When WOF4 (C2/m) is measured, the formation enthalpy is -333.3 kcal/mol (298 K).
Q: What does r²SCAN+U+rVV10 give for tungsten(VI) oxytetrafluoride (space group I4/m)?
A: The formation energy from the elements is -2.64 eV atom⁻¹.

Task: estimate the r²SCANh result for Cs2Hf3Ge3TeO16 (space group Cm).
Answer: formation energy from the elements -2.46 eV atom⁻¹

Task: estimate the r2SCAN result for spinel ZnIn2O4 (space group Fd-3m).
Answer: formation energy from the elements -1.76 eV atom⁻¹

Task: estimate the r2SCAN result for RbPbNb3MoO12 (space group R3m).
Answer: formation energy from the elements -2.47 eV atom⁻¹

Task: estimate the r²SCAN+U result for LiFe2CrRh2O8 (space group P43212).
Answer: formation energy from the elements -1.64 eV atom⁻¹

Task: estimate the r2SCAN result for CoAlSi (space group Pnma).
Answer: formation energy from the elements -0.21 eV atom⁻¹

When NH4F (P63mc) is measured, the formation enthalpy is -464 kJ/mol, or -0.8015 eV/atom (solid, 298 K).
Task: estimate the rev-vdW-DF2 result for ammonium fluoride-I.
Answer: formation energy from the elements -0.91 eV atom⁻¹

Task: estimate the r²SCAN+rVV10 result for CsZnSb (space group P63/mmc).
Answer: formation energy from the elements -0.50 eV atom⁻¹

Q: What does r²SCAN+rVV10 give for kagome CsTi3Bi5?
A: The formation energy from the elements is -0.39 eV atom⁻¹.

Q: What does r2SCAN give for TiNb2O6 (space group P42/mnm)?
A: The formation energy from the elements is -2.94 eV atom⁻¹.

Task: estimate the r2SCAN result for TiMnB4 (space group P6/mmm).
Answer: formation energy from the elements -0.73 eV atom⁻¹

Q: What does r2SCAN give for GeTeO5 (space group P-1)?
A: The formation energy from the elements is -1.27 eV atom⁻¹.

Task: estimate the r²SCAN+rVV10 result for KNaCuAsS4 (space group I-4).
Answer: formation energy from the elements -0.75 eV atom⁻¹

Q: What does r²SCAN+rVV10 give for Y4BrCl3 (space group P3m1)?
A: The formation energy from the elements is -1.73 eV atom⁻¹.

Q: What does r²SCAN+U give for Ba8Sr2Mg2Al2OsTa2W3O30 (space group Immm)?
A: The formation energy from the elements is -3.02 eV atom⁻¹.

Q: What does r²SCAN+U give for barium hypomanganate (space group R-3m)?
A: The formation energy from the elements is -2.46 eV atom⁻¹.